Simulation summary

1. Cd5S2Se2Te (R3m): GGA-PBEsol lowest q = 0 optical phonon frequency ν_opt (minus sign if imaginary) 21.78 1/cm, mean κ_lat (T = 300 K) 3.590 W/mK, lattice thermal conductivity perpendicular to the c axis at 300 K 4.118 W/mK, mean phonon thermal conductivity κ_ph at 300 K, excluding phonon-isotope scattering 3.646 W/mK
2. Ca2Rh3 (Immm): BEEF-vdW density of states within about 0.2 eV of the Fermi energy 0.914 states/eV per atom, spin polarisation in the vicinity of the Fermi level -37.09 %, largest local spin magnetic moment μ_spin 0.409 μ_B
3. NiIn2 (Fm-3m), +1% biaxial strain in the (001) plane: r²SCAN volume 19.8 Å3/atom
4. In3Al2N2As3 (R3m): SevenNet-l3i5 (machine-learned potential) elastic tensor component C11 18.28 GPa, elastic tensor component C12 103.6 GPa, elastic tensor component C13 48.98 GPa, elastic tensor component C33 153.7 GPa, elastic tensor component C44 15.12 GPa
5. Ag3SbSe3 (R3c), on the lattice of Ag3SbS3: HSE06 calculated bandgap energy 0.93 eV
6. MgHg2Zn3S6 (P3m1), external pressure of 1.5 GPa: r²SCAN+D4 volume 21.4 Å3/atom
7. InAl3Sb2P2 (P3m1), +1.5% uniaxial strain along [1-100]: revTPSS calculated bandgap energy 0.20 eV
8. Sn3Si5GeC3 (Cm): HISS+SOC calculated direct gap E_g,dir 0.680 eV
9. MgHgSe2 (C2/m): GGA-PBEsol Debye temperature derived from elastic moduli 163.3 K
10. BaAg2SiTe3Se (Cm): BLYP (remark: doubtful: it relaxed to a cell whose proportions differ from the given one's by over 8%) m_h* (harmonic average over directions) 0.671 m₀
11. RbClF2 (C2/m): HSE06 calculated direct gap E_g,dir 5.636 eV
12. CoCuZnAl (Cmm2): SevenNet-0 (machine-learned potential) (remark: doubtful: it relaxed to a cell whose proportions differ from the given one's by over 8%) volume 12.5 Å3/atom
13. CdZn4Se3Te2 (Imm2): Stillinger-Weber (force field) (remark: without LO-TO splitting) highest-frequency Γ mode without LO–TO splitting 320 1/cm
14. Fe2CoGe (C2/m): HSE12s calculated bandgap energy 0.00 eV
15. ScZnAlO4 (R3m): TASK (remark: doubtful) m_h* (harmonic average over directions) 1.974 m₀
16. Zr3NiO (Cmcm): r²SCAN+rVV10 volume 15.9 Å3/atom
17. Mg4P2O (I4/mmm): r²SCAN E_form -1.34 eV per atom
18. NaBrCl2 (R-3m): PET-MAD-S 1.6 (machine-learned potential) (remark: doubtful: it relaxed to a cell whose proportions differ from the given one's by over 8%) E_form -0.98 eV per atom
19. LaNiCuGa (R3m), -3% [1-100] uniaxial strain: GGA-PBEsol (remark: without LO-TO splitting) highest-frequency Γ mode without LO–TO splitting 260 1/cm
20. Cu7Si (Fm-3m), +0.5% [110] uniaxial strain: HSE06 density of states within about 0.2 eV of the Fermi energy 0.224 states/eV per atom, ΔE vs. the undeformed cell 0.149 meV atom⁻¹, tension-positive uniaxial stress 0.781 GPa
21. B3P2Sb (P3m1), +1% (0001) biaxial strain: GGA-PBEsol lowest q = 0 optical phonon frequency ν_opt (minus sign if imaginary) 122.4 1/cm, mean κ_lat (T = 300 K) 129.5 W/mK, lattice thermal conductivity perpendicular to the c axis at 300 K 158.9 W/mK, κ_L along the c axis at 300 K 70.59 W/mK, mean phonon thermal conductivity κ_ph at 300 K, excluding phonon-isotope scattering 148.0 W/mK
22. CuAu2In4 (R-3m): TM E_form -0.10 eV per atom
23. Sn2Te3 (R-3m): r²SCAN+rVV10 (remark: without LO-TO splitting) highest-frequency Γ mode without LO–TO splitting 173 1/cm
24. Cs2HfBr5I (I4mm), +2% [110] uniaxial strain: r²SCAN calculated direct gap E_g,dir 3.106 eV
25. BeZn4SeTe4 (Imm2), +1.5% (100) biaxial strain: GGA-PBEsol (remark: doubtful) static dielectric constant 11.1
26. NbNiCo4 (F-43m), in the unit cell of NbIrCo4: HSE06 density of states within about 0.2 eV of the Fermi energy 0.649 states/eV per atom, spin polarisation in the vicinity of the Fermi level -57.06 %, largest local spin magnetic moment μ_spin 2.146 μ_B
27. BaTiN2 (I-42d): r²SCAN volume 17.0 Å3/atom
28. Sn5Si2C (P3m1): r²SCAN volume 26.2 Å3/atom
29. MgCu2SiSe4 (Pmn21), +2.4% [010] uniaxial strain: HISS+SOC calculated direct gap E_g,dir 2.536 eV
30. MgSbO2F (P21/m): LDA calculated direct gap E_g,dir 3.555 eV
31. Cd3SnSe4 (I-42m), +1% [100] uniaxial strain: LDA calculated direct gap E_g,dir 1.600 eV
32. GaBAsSb (P3m1): PET-MAD-S 1.6 (machine-learned potential) volume 20.6 Å3/atom